DFT results

Crystal  Space group  Case  Method  Remark  net μ_spin per cell [μ_B]  max. atomic spin moment ms [μ_B]
HfSi5N8  I-4  neutral N vacancy (next to 2 Si), 28-atom cell  r2SCAN  -  0.999  0.179
SiC  P3m1  N substituting for C (site 3 of 5), 1 in 20  PBEsol+D3  doubtful  0.120  0.012
orthorhombic MgSiN2  Pna21  neutral missing Mg atom, 32-atom supercell  PBE+D3(BJ)  -  2  0.153
AgLiKI3  Pmm2  neutral missing Li atom, 24-atom supercell  PBE  doubtful: the moment doesn't fit the electron count, so bands are partly filled on this k-mesh  0.770  0.054
ordered In0.5Al0.5As  P1  neutral missing In atom (site 2 of 3), 24-atom supercell  LAK  doubtful: the moment doesn't fit the electron count, so bands are partly filled on this k-mesh  0.855  0.223
ordered In0.8Al0.2P  Cm  neutral missing P atom (site 2 of 5), 30-atom supercell  PBEsol  doubtful: the moment doesn't fit the electron count, so bands are partly filled on this k-mesh  0.504  0.052
α-Ga2O3  -  neutral missing Ga atom, 40-atom supercell  r2SCAN+rVV10  -  3  0.550
Al3BN4  Cmc21  neutral Al self-interstitial, 32-atom supercell  r2SCAN  -  1  0.158
FeMg2SrH8  P-3m1  neutral missing H atom (next to 1 Fe), 36-atom supercell  PBE  -  1  0.530
chalcopyrite LiInS2  I-42d  Sb substituting for S, 6.25% Sb  revPBE  -  1  0.682
CsCNS  Pnma  Ga replacing C, sublattice concentration 1/8  PW91  -  1  0.773
ordered W0.5Mo0.5S2  R3m  neutral missing Mo atom, 24-atom supercell  PBE+D3(BJ)  doubtful: the moment doesn't fit the electron count, so bands are partly filled on this k-mesh  1.84  0.244